Calculated properties

Calculations on Rb2KO(NO2) in I4cm, tetragonal with r2SCAN+rVV10 yield a K quadrupolar asymmetry parameter ηQ of 0.00 and a ³⁹K QCC of 13.38 MHz.